Computed values

[DFT-PBEsol] Au2Cu2SnIn in I4mm: ΔEf = -0.13 eV per atom
[hybrid DFT (HSE06)] BaPtAs2 in P2/m: ΔEf = -1.01 eV per atom
[N12] Ti2AlSi in P4/mmm: ΔEf = -0.65 eV per atom
[DFT-PBEsol] SrPdCd in P-6m2: ΔEf = -0.46 eV per atom